Simulation summary

DFT-PBEsol gives Fe4CoNi2 (Fmm2) (+1% biaxial strain in the (001) plane) a D(E) averaged from about 0.2 eV below to about 0.2 eV above EF of 0.959 states/eV per atom, a spin polarization around the Fermi energy of -27.71 %, a maximum atom-resolved spin moment of 2.646 μ_B, an energy difference ΔE with respect to the unstrained lattice of 2.199 meV atom⁻¹ and an average in-plane stress (tensile positive) of 3.446 GPa. DFT-PBEsol gives Ag5Al2 (I4/mmm) (at 2.5 GPa) a D(E) averaged from about 0.2 eV below to about 0.2 eV above EF of 0.228 states/eV per atom. r2SCAN+rVV10 predicts that TiBr2Cl (Ama2) has a D(E) averaged from about 0.2 eV below to about 0.2 eV above EF of 0.348 states/eV per atom and a maximum atom-resolved spin moment of 0.003 μ_B. DFT (LDA) predicts that zirconium triselenide (ZrSe3) (Cmcm) has a D(E) averaged from about 0.2 eV below to about 0.2 eV above EF of 0.244 states/eV per atom.